{"formula": "ZrSnGeSiO₈", "sg": "Pm", "xc": "rigid-ion Morse (force field)", "maximum phonon frequency at Γ (simulation cell) [cm^-1]": 954.7}
{"formula": "Pd₄Pt₂Ge₃", "sg": "Amm2", "xc": "r²SCAN", "average DOS within approximately ±0.4 eV of the Fermi level [states/eV per atom]": 0.225, "G_VRH [GPa]": 47.32, "VRH Young's modulus [GPa]": 130.5, "Poisson's ratio (Voigt–Reuss–Hill average)": 0.379, "longitudinal wave speed c_L in a polycrystal [km/s]": 4.412, "v_t (polycrystal) [km/s]": 1.945}
{"formula": "B2 YIn", "case": "Ta_Y, 1 in 16", "xc": "HSEsol", "average DOS within approximately ±0.4 eV of the Fermi level [states/eV per atom]": 0.523}
{"formula": "Mg₃CuAl₃Ge₂ (10-10) surface", "sg": "P-62m", "case": "5.8 Å film", "xc": "PBEsol", "work function [eV]": 4.20}